DFT results

Task: estimate the PBEsol result for ScAgF4 (P21/c) (remark: without LO-TO splitting).
Answer: highest phonon wavenumber at q = 0 (without LO–TO splitting) 557 1/cm

Task: estimate the HSE06 result for In₅N₃P₂ (Cm).
Answer: near-Fermi-level density of states (DOS, window half-width ≈ 0.4 eV) 0.057 states/eV per atom

Task: estimate the PBEsol result for Sr3Si5 (P31m).
Answer: near-Fermi-level density of states (DOS, window half-width ≈ 0.4 eV) 0.329 states/eV per atom

Q: What does MS1 give for neutral Ti on the Ta site (next to 1 Ti and 7 W) in W₅Ta₆Ti (Immm) (24-atom supercell)?
A: The near-Fermi-level density of states (DOS, window half-width ≈ 0.4 eV) is 0.945 states/eV per atom.